Calculated properties

* W2VS3Se3 [Cm, no. 8]: vdW-DF-cx calculated VBM–CBM gap 0.00 eV
* LaSc3As4Te4 [Pm, no. 6]: HSE calculated minimum direct band gap 0.392 eV
* MoPt3 [Pmmn]: MACE-MPA-0 (machine-learned potential) E_f -0.30 eV/atom
* CuCdHgGaSe4 [I-4, no. 82]: PET-OMAD-S (machine-learned potential) shear modulus (VRH average) 19.94 GPa, modulus of elasticity (Hill average) 53.65 GPa, elastic constant C11 72.05 GPa, elastic constant C12 48.74 GPa, elastic constant C13 50.47 GPa, elastic constant C33 76.53 GPa